First-principles data

Formula, Symmetry, Method, Result
Al2Cu2TeSe3, C2, r2SCAN meta-GGA, hole effective mass at 29 degrees from the direction perpendicular to the ab plane 0.46 m_e; hole eff. mass (b direction) 0.94 m_e; hole effective mass at 29 degrees from the crystallographic a direction 1.6 m_e
lanthanum tantalum oxide (La5Ta2O12), C2/m, r2SCAN meta-GGA, hole eff. mass (b direction) 2.5 m_e
CdTl2SiSe4, I-42m, r2SCAN+rVV10, effective mass of holes in the a–b plane 0.48 m_e; hole effective mass along the c axis 4.3 m_e
Al2SrTeO6, C2/c, r2SCAN meta-GGA, hole eff. mass (b direction) 3.5 m_e; hole effective mass at 18 degrees from the direction perpendicular to the ab plane 5.9 m_e; hole effective mass at 18 degrees from the crystallographic a direction 13 m_e
C4H6CuN3, I-42d, r2SCAN+rVV10, effective mass of holes in the a–b plane 42 m_e; hole effective mass along the c axis 3.1 m_e
PbB12H12, P31c, r2SCAN meta-GGA, effective mass of holes in the a–b plane 6.8 m_e; hole effective mass along the c axis 2.2 m_e
thallium zinc technetium fluoride (Tl2Zn3TcF12), R-3m, r2SCAN meta-GGA, effective mass of holes in the a–b plane 29 m_e; hole effective mass along the c axis 14 m_e
MnTe6O13, R-3, r2SCAN+U, hole effective mass along the c axis 21 m_e
NASICON-type sodium titanium phosphate, -, r2SCAN meta-GGA, effective mass of holes in the a–b plane 1.4 m_e; hole effective mass along the c axis 5.8 m_e
strontium stannate, C222_1, r2SCAN meta-GGA, hole eff. mass (b direction) 2.7 m_e; hole effective mass along the a axis 4.7 m_e; hole effective mass along the c axis 22 m_e
potassium gallium uranium chloride (KGaUCl6), P-31c, r2SCAN+U, effective mass of holes in the a–b plane 3.9 m_e
ZrOSCl6, P2_1/c, r2SCAN+rVV10, hole effective mass along the a axis 3.3 m_e; effective mass of holes along c* 10 m_e; hole eff. mass (b direction) 31 m_e
barium silver arsenide (Ba8AgAs5), I-4, r2SCAN+rVV10, effective mass of holes in the a–b plane 3.1 m_e; hole effective mass along the c axis 1.8 m_e
strontium iron oxide (Sr2Fe2O5), Pbam, r2SCAN+U, hole eff. mass (b direction) 2.6 m_e; hole effective mass along the c axis 4.4 m_e; hole effective mass along the a axis 4.9 m_e
rubidium potassium manganese sulfide (RbKMnS3), P-1, r2SCAN+rVV10, hole effective mass along the c axis 3.7 m_e; hole mass along an axis tilted 2° from [1−10] 14 m_e
barium lanthanum chromium oxide (BaLaCrO4), I4mm, r2SCAN+U, effective mass of holes in the a–b plane 3.8 m_e